formula	case	method	remark	result
a rearranged form of amorphous InGaZnO4 with OH, after replacing 1.7 OH per nm² by Br	1.16 nm² cell	r2SCAN+rVV10	from a provisional projection; one patch of a glass that a learned potential made	mean Br-In ICOHP (added Br bonded to 1 In) -5.00 eV; mean Br-In bond order ICOBI (added Br bonded to 1 In) 0.74
initially bare bixbyite In2O3(111), after adsorbing 3.4 HBr per nm²	1.78 nm² cell	r2SCAN+rVV10	from a provisional projection	mean Br-In ICOHP (added Br bonded to 2 In) -2.98 eV; mean Br-In bond order ICOBI (added Br bonded to 2 In) 0.45